Computed values

ZnAl2Si(221) surface in P4/mmm was studied in r2SCAN+rVV10, where its E_vac − EF equals 4.32 eV. Within DFT-r2SCAN, the (100) surface of SrMg4Ni in Pmma (no spin) is found to have an E_vac − EF of 3.28 eV. Sc4Mg3Cu(110) surface in P4/mmm was studied in DFT-r2SCAN, where its E_vac − EF equals 3.46 eV. The (013) surface of HfNiSi in Pnma (no spin) was studied in DFT-r2SCAN, where its E_vac − EF equals 4.23 eV. Fe2Pt3Al(131) surface in Cmmm was studied in DFT-r2SCAN, where its E_vac − EF equals 4.67 eV. ScNiCu(101) surface in Pnma (ISPIN = 1) was studied in DFT-r2SCAN, where its E_vac − EF equals 3.63 eV. Ca2Pt8Si(140) surface in Amm2 was studied in DFT-r2SCAN, where its E_vac − EF equals 4.66 eV. Ti2W2C3(31-1) surface in C2/m was studied in DFT-r2SCAN, where its E_vac − EF equals 3.93 eV. Within DFT-r2SCAN, orthorhombic triiron boride(011) surface in Pnma is found to have an E_vac − EF of 4.15 eV. V4SiN3(011) surface in Cmcm was studied in DFT-r2SCAN, where its E_vac − EF equals 3.74 eV. Within DFT-r2SCAN, Fe5Co6Al(100) surface in Immm is found to have an E_vac − EF of 4.87 eV. Within r2SCAN+rVV10, NaZnSb2(013) surface in Pmmn is found to have an E_vac − EF of 4.49 eV. Within DFT-r2SCAN, antiperovskite Ho3InN(211) surface is found to have an E_vac − EF of 2.93 eV. YGa2(10-11) surface in P6/mmm was studied in DFT-r2SCAN, where its E_vac − EF equals 4.09 eV. Pd3B(010) surface in Pnma was studied in DFT-r2SCAN, where its E_vac − EF equals 4.30 eV. Within DFT-r2SCAN, ScNb2B6(0001) surface in P6/mmm is found to have an E_vac − EF of 3.32 eV.